First-principles data

compound; case; method; theoretical band gap E_g [eV]
Nb₂SeTe₃; 2D form, +1.6% uniaxial strain along a shortest lattice vector, other dimensions held; GGA-PBEsol; 0.0